First-principles data

We ran LAK on r2SCAN geometries on a Ga atom (bonded to 4 O; 3.28 Å from the defect) at an O vacancy holding two H (charge +2; as one H on metal and a hydroxyl; the missing O was bonded to 1 In, 2 Ga and 1 Zn; nearest metals Zn at 1.8 Å, In at 2.0 Å, Ga at 2.4 Å, Ga at 2.8 Å and Ga at 3.2 Å) in amorphous In-Ga-Zn oxide (In:Ga:Zn = 1:2:1) (remark: such values missed their lab check; a learned potential made the glass; includes a lasting rearrangement of the glass) and found that its nuclear quadrupole coupling constant C_Q of ⁷¹Ga is 38.6 MHz.
We ran LAK on r2SCAN geometries on a Ga atom (bonded to 4 O; to 5 O without the defect; 3.92 Å from the defect) at interstitial H (charge +1; as a hydroxyl; nearest metals Zn at 2.2 Å, Zn at 2.4 Å, In at 2.5 Å, Ga at 2.7 Å and Ga at 2.8 Å) in amorphous InGaZnO4 (a-InGaZnO4) (remark: such values missed their lab check; a learned potential made the glass; the sign means little, as η is near 1) and found that its nuclear quadrupole coupling constant C_Q of ⁷¹Ga is -11.1 MHz.
When a Ga atom (bonded to 4 O at 1.84 to 1.86 Å) in non-crystalline In–Ga–Zn oxide with [In]:[Ga]:[Zn] = 1:3:2 (defect-free, quenched sample 4) is calculated with HSE06 on r2SCAN geometries (remark: such values missed their lab check; a learned potential made the glass), the nuclear quadrupole coupling constant C_Q of ⁷¹Ga is 7.4 MHz.
We ran HSE06 on r2SCAN geometries on a Ga atom (bonded to 5 O at 1.90 to 2.16 Å) in non-crystalline In–Ga–Zn oxide with [In]:[Ga]:[Zn] = 3:1:2 (defect-free, quenched sample 2) (remark: such values missed their lab check; a learned potential made the glass) and found that its nuclear quadrupole coupling constant C_Q of ⁷¹Ga is -14.0 MHz.
When a Ga atom (bonded to 5 O; 3.95 Å from the defect) at an O vacancy holding one H (charge +1; as H on metal; the missing O was bonded to 3 In and 1 Ga; nearest metals In at 2.1 Å, Ga at 2.2 Å, In at 2.3 Å, In at 2.7 Å and Zn at 3.0 Å) in non-crystalline In–Ga–Zn oxide with [In]:[Ga]:[Zn] = 4:1:1 is calculated with r²SCAN (remark: such values missed their lab check; a learned potential made the glass), the nuclear quadrupole coupling constant C_Q of ⁷¹Ga is 10.1 MHz and the electric-field-gradient (EFG) asymmetry η is 0.50.
When a Ga atom (bonded to 4 O at 1.80 to 1.87 Å) (the higher in coupling of 2 such) in amorphous Ga-Zn-O with Ga:Zn = 2:1 (defect-free, quenched sample 1) is calculated with r2SCAN with semicore states (remark: such values missed their lab check; a learned potential made the glass), the nuclear quadrupole coupling constant C_Q of ⁷¹Ga is 17.6 MHz.
We ran LAK on r2SCAN geometries on a Ga atom (bonded to 4 O; to 5 O without the defect; 3.34 Å from the defect) at an O vacancy (charge 0; the missing O was bonded to 3 Ga; nearest metals Ga at 1.3 Å, Ga at 1.7 Å, Ga at 3.0 Å, Ga at 3.2 Å and Ga at 3.3 Å) in amorphous Ga2O3 (a-Ga2O3) (remark: such values missed their lab check; a learned potential made the glass; includes a lasting rearrangement of the glass) and found that its nuclear quadrupole coupling constant C_Q of ⁷¹Ga is -15.3 MHz.
We ran r²SCAN on a Ga atom (bonded to 4 O; to 5 O without the defect; 3.98 Å from the defect) at an O vacancy (charge 0; the missing O was bonded to 2 In and 1 Zn; nearest metals In at 2.0 Å, Zn at 2.1 Å, In at 2.6 Å, In at 2.7 Å and Ga at 3.4 Å) in non-crystalline In–Ga–Zn oxide with [In]:[Ga]:[Zn] = 3:1:1 (remark: such values missed their lab check; a learned potential made the glass; it may ionize in a larger cell; the sign means little, as η is near 1) and found that its nuclear quadrupole coupling constant C_Q of ⁷¹Ga is 13.4 MHz and its electric-field-gradient (EFG) asymmetry η is 0.93.
When a Ga atom (bonded to 4 O; 3.37 Å from the defect) at interstitial H (charge -1; as a hydroxyl; nearest metals Ga at 2.6 Å, Ga at 2.6 Å, Ga at 2.7 Å, Ga at 2.8 Å and Ga at 2.8 Å) in amorphous In-Ga-O with In:Ga = 1:5 is calculated with HSE06 on r2SCAN geometries (remark: such values missed their lab check; a learned potential made the glass; metals trap two of the electrons, and in HSE06 such forms are almost never as stable as charge +1; includes a lasting rearrangement of the glass), the nuclear quadrupole coupling constant C_Q of ⁷¹Ga is -9.0 MHz.
We ran HSE06 on r2SCAN geometries on a Ga atom (bonded to 4 O at 1.80 to 1.92 Å) in amorphous In-Ga-Zn oxide (In:Ga:Zn = 5:1:6) (defect-free, quenched sample 4) (remark: such values missed their lab check; a learned potential made the glass) and found that its nuclear quadrupole coupling constant C_Q of ⁷¹Ga is 23.2 MHz.
When a Ga atom (bonded to 5 O; 2.49 Å from the defect) at interstitial H (charge +1; as a hydroxyl; nearest metals Ga at 2.3 Å, Ga at 2.3 Å, Ga at 2.5 Å, Ga at 2.9 Å and In at 3.2 Å) in amorphous In-Ga-O with In:Ga = 1:1 is calculated with r²SCAN (remark: such values missed their lab check; a learned potential made the glass), the nuclear quadrupole coupling constant C_Q of ⁷¹Ga is 19.2 MHz and the electric-field-gradient (EFG) asymmetry η is 0.39.
We ran r²SCAN on a Ga atom (bonded to 4 O at 1.81 to 1.90 Å) (the lower in coupling of 2 such) in amorphous In-Ga-Zn oxide (In:Ga:Zn = 2:2:1) (defect-free, quenched sample 3) (remark: such values missed their lab check; a learned potential made the glass) and found that its nuclear quadrupole coupling constant C_Q of ⁷¹Ga is 16.5 MHz and its electric-field-gradient (EFG) asymmetry η is 0.68.